{"compound": "Cs3KAg2As2", "space_group": "Pm", "method": "PET-MAD-S 1.6+D3(BJ) (machine-learned potential)", "bulk elastic modulus [GPa]": 21}
{"compound": "Ba3Sn2O7", "space_group": "Cmmm", "system": "-0.8% biaxial strain in the (100) plane", "method": "rigid-ion Morse (force field)", "strain energy per atom [meV atom⁻¹]": 1.082, "mean in-plane stress (negative in compression) [GPa]": -1.482}